First-principles data

LiTlPtO4 (space group Imma, No. 74) was studied in HSE, where its calculated smallest valence-to-conduction band separation at the same k-point equals 2.52 eV, its calculated E_gap with SO coupling equals 2.51 eV and its calculated minimum vertical band gap in the presence of SOC equals 2.51 eV.
LiAgHfTe3 (space group P2_1/m, No. 11) was studied in r2SCAN+rVV10, where its principal component of the electric field gradient at the lithium site equals 0.097 ×10²¹ V/m², its EFG asymmetry parameter η at the Li site equals 0.11, its magnitude of the Li quadrupole coupling constant equals 0.094 MHz, its highest Li NQR frequency equals 0.047 MHz, its principal component of the electric field gradient at the silver site equals -2.82 ×10²¹ V/m² and its EFG asymmetry parameter η at the Ag site equals 0.55.
Ni21Sb2P6 (space group Fm-3m, No. 225) was studied in r²SCAN, where its cell volume per atom equals 11.5 Å³ per atom.
LaCo5P2 (space group Immm) was studied in r²SCAN, where its average QTAIM charge of La equals 1.45 e, its average QTAIM charge of Co equals -0.01 e and its average QTAIM charge of P equals -0.70 e.